Calculated properties

According to r2SCAN ΔSCF on r2SCAN+rVV10 geometries, a C atom (in C6H14NSi; bonded to 3 H and C; one of 4 alike) of reacted SiH3(NiPr2) (split into C6H14NSi (on Ru) and 3 × H (on Ru)) on bare Ru(0001) (coverage 0.99 per nm²) (remark: not checked against measurements; other products may be lower) has an initial-state contribution to the C 1s core-level shift relative to C bonded to 3 H and C in gas-phase SiH₃(NiPr₂) (work function of the adsorbate-free surface added) of 0.83 eV.